Compound, Case, Method, Remark, ¹⁷O quadrupolar coupling constant C_Q [MHz]
amorphous InGaZnO4, "O atom (bonded to 1 In, 1 Ga and 1 Zn at 1.80 to 2.13 Å), defect-free, quenched sample 7", HSE06 on r2SCAN geometries, such values missed their lab check; a learned potential made the glass, 4.49